Calculations on an O atom (bonded to 3 In and 1 Ga at 1.86 to 2.56 Å) in a-In-Ga-O (cation ratio In:Ga = 2:1) (defect-free, quenched sample 3) with LAK on r2SCAN geometries (remark: such values missed their lab check; a learned potential made the glass) yield a quadrupole coupling C_Q of ¹⁷O of 3.92 MHz.
With r2SCAN with semicore states, we obtain for an O atom (bonded to 3 Ga at 1.89 to 1.90 Å) in amorphous indium gallium zinc oxide with an atomic ratio of In:Ga:Zn = 1:3:6 (defect-free, quenched sample 7) (remark: such values missed their lab check; a learned potential made the glass) a quadrupole coupling C_Q of ¹⁷O of 6.13 MHz.
With r²SCAN, we obtain for an O atom (bonded to 2 Ga and 1 Zn; 3.22 Å from the defect) at an O vacancy (charge 0; the missing O was bonded to 3 Ga; nearest metals Ga at 1.5 Å, Ga at 1.5 Å, Ga at 2.0 Å, Ga at 3.2 Å and Zn at 3.3 Å) in amorphous Ga-Zn oxide (Ga:Zn = 5:1) (remark: such values missed their lab check; a learned potential made the glass) a quadrupole coupling C_Q of ¹⁷O of -4.91 MHz and a field-gradient asymmetry η of 0.79.
With HSE06 on r2SCAN geometries, we obtain for an O atom (bonded to 2 In and 1 Ga; 3.61 Å from the defect) at interstitial H (charge -1; as a hydroxyl; nearest metals Ga at 2.5 Å, Ga at 2.6 Å, In at 2.8 Å, In at 3.0 Å and In at 3.1 Å) in amorphous In-Ga oxide (In:Ga = 1:2) (remark: such values missed their lab check; a learned potential made the glass; metals trap two of the electrons, and in HSE06 such forms are almost never as stable as charge +1; includes a lasting rearrangement of the glass) a quadrupole coupling C_Q of ¹⁷O of 6.32 MHz.
With HSE06 on r2SCAN geometries, we obtain for an O atom (bonded to 1 In and 2 Zn; 3.55 Å from the defect) at an O vacancy (charge 0; the missing O was bonded to 2 In and 2 Zn; nearest metals In at 1.8 Å, In at 1.9 Å, Zn at 2.0 Å, Zn at 2.6 Å and Ga at 3.7 Å) in amorphous indium gallium zinc oxide with an atomic ratio of In:Ga:Zn = 5:1:6 (remark: such values missed their lab check; a learned potential made the glass) a quadrupole coupling C_Q of ¹⁷O of 2.86 MHz.
With HSE06 on r2SCAN geometries, we obtain for an O atom (bonded to 2 Ga and 1 Zn; 2.88 Å from the defect) at an O vacancy (charge +2; the missing O was bonded to 2 Ga and 2 Zn; nearest metals Zn at 2.1 Å, Ga at 2.5 Å, Ga at 2.6 Å, Ga at 2.6 Å and Zn at 2.7 Å) in amorphous Ga-Zn oxide (Ga:Zn = 1:2) (remark: such values missed their lab check; a learned potential made the glass) a quadrupole coupling C_Q of ¹⁷O of 4.78 MHz.
Calculations on an O atom (bonded to 2 Ga and 1 Zn; 3.84 Å from the defect) at an O vacancy with one H 4.1 Å away (charge -1; as H on metal; the missing O was bonded to 2 Ga and 1 Zn; the metals nearest to the vacant site are Zn at 1.3 Å, Ga at 1.4 Å, Ga at 2.5 Å, Ga at 3.3 Å and Ga at 3.7 Å) in amorphous Ga-Zn oxide (Ga:Zn = 2:1) with HSE06 on r2SCAN geometries (remark: such values missed their lab check; a learned potential made the glass; metals trap two of the electrons; includes a lasting rearrangement of the glass) yield a quadrupole coupling C_Q of ¹⁷O of 5.48 MHz.
With LAK on r2SCAN geometries, we obtain for an O atom (bonded to 2 Ga and 1 Zn; 2.80 Å from the defect) at an O vacancy holding one H (charge -1; as H on metal; the missing O was bonded to 2 Ga and 1 Zn; nearest metals Ga at 1.9 Å, Zn at 2.1 Å, Ga at 2.6 Å, Zn at 3.0 Å and Zn at 3.1 Å) in a-Ga-Zn-O (cation ratio Ga:Zn = 1:1) (remark: such values missed their lab check; a learned potential made the glass; metals trap two of the electrons) a quadrupole coupling C_Q of ¹⁷O of 4.72 MHz.
Calculations on an O atom (bonded to 1 In and 2 Ga; 2.77 Å from the defect) at interstitial H (charge -1; as H on metal; nearest metals Ga at 1.5 Å, Ga at 2.6 Å, Ga at 2.6 Å, In at 2.9 Å and Zn at 3.2 Å) in amorphous indium gallium zinc oxide with an atomic ratio of In:Ga:Zn = 1:4:1 with LAK on r2SCAN geometries (remark: such values missed their lab check; a learned potential made the glass; usually not the lowest form at this charge; includes a lasting rearrangement of the glass) yield a quadrupole coupling C_Q of ¹⁷O of 3.28 MHz.
Calculations on an O atom (bonded to 2 In and 1 Ga at 1.87 to 2.37 Å) in amorphous indium gallium zinc oxide with an atomic ratio of In:Ga:Zn = 3:2:1 (defect-free, quenched sample 6) with r2SCAN with semicore states (remark: such values missed their lab check; a learned potential made the glass) yield a quadrupole coupling C_Q of ¹⁷O of 4.12 MHz.
Calculations on an O atom (bonded to 3 In at 2.09 to 2.26 Å) in amorphous indium gallium zinc oxide with an atomic ratio of In:Ga:Zn = 2:3:1 (defect-free, quenched sample 5) with LAK on r2SCAN geometries (remark: such values missed their lab check; a learned potential made the glass) yield a quadrupole coupling C_Q of ¹⁷O of -2.57 MHz.
With r²SCAN, we obtain for an O atom (bonded to 2 In and 1 Ga; to 4 In without the defect; 3.33 Å from the defect) at interstitial H (charge -1; as a hydroxyl; nearest metals Ga at 2.4 Å, In at 2.5 Å, In at 2.6 Å, Ga at 2.6 Å and Ga at 2.8 Å) in a-In-Ga-O (cation ratio In:Ga = 1:1) (remark: such values missed their lab check; a learned potential made the glass; it may ionize in a larger cell; metals trap two of the electrons, and in HSE06 such forms are almost never as stable as charge +1; includes a lasting rearrangement of the glass) a quadrupole coupling C_Q of ¹⁷O of 5.89 MHz and a field-gradient asymmetry η of 0.66.
With r²SCAN, we obtain for an O atom (bonded to 3 In and 1 Ga; 3.01 Å from the defect) at an O vacancy holding one H (charge +1; as H on metal; the missing O was bonded to 4 In; nearest metals In at 2.2 Å, In at 2.3 Å, In at 2.3 Å, In at 2.4 Å and In at 3.6 Å) in amorphous In-Ga oxide (In:Ga = 3:1) (remark: such values missed their lab check; a learned potential made the glass) a quadrupole coupling C_Q of ¹⁷O of -2.93 MHz and a field-gradient asymmetry η of 0.54.
Calculations on an O atom (bonded to 3 In; 2.86 Å from the defect) at an O vacancy holding two H (charge +2; as one H on metal and a hydroxyl; the missing O was bonded to 4 In; nearest metals In at 2.1 Å, In at 2.1 Å, In at 2.4 Å, In at 2.6 Å and In at 3.5 Å) in amorphous In2O3 with LAK on r2SCAN geometries (remark: such values missed their lab check; a learned potential made the glass) yield a quadrupole coupling C_Q of ¹⁷O of -4.81 MHz.
With HSE06 on r2SCAN geometries, we obtain for an O atom (bonded to 1 Ga and 3 Zn; 3.80 Å from the defect) at interstitial H (charge -1; as a hydroxyl; nearest metals Zn at 2.4 Å, Zn at 2.5 Å, Zn at 2.6 Å, Zn at 2.6 Å and Zn at 2.8 Å) in a-Ga-Zn-O (cation ratio Ga:Zn = 1:5) (remark: such values missed their lab check; a learned potential made the glass; it may ionize in a larger cell; metals trap two of the electrons, and in HSE06 such forms are almost never as stable as charge +1; includes a lasting rearrangement of the glass) a quadrupole coupling C_Q of ¹⁷O of 3.28 MHz.
Calculations on an O atom (bonded to 3 Ga; 3.43 Å from the defect) at an O vacancy (charge 0; the missing O was bonded to 3 Ga; nearest metals Ga at 2.1 Å, Ga at 2.1 Å, Ga at 2.3 Å, Ga at 3.0 Å and Ga at 3.2 Å) in amorphous form of Ga<sub>2</sub>O<sub>3</sub> with HSE06 on r2SCAN geometries (remark: such values missed their lab check; a learned potential made the glass) yield a quadrupole coupling C_Q of ¹⁷O of 6.51 MHz.